Calculated properties

* SnGeS4, Al substituting for Ge in a sheet, 25% Al: HSE06 computed largest energy gap near the Fermi level 1.388 eV, computed highest occupied to lowest unoccupied eigenvalue gap 0.255 eV, max. atomic spin moment m_s 0.072 μ_B
* sudovikovite (platinum diselenide), two-dimensional structure, 3L: optB88-vdW cleaving energy 0.45 J m⁻²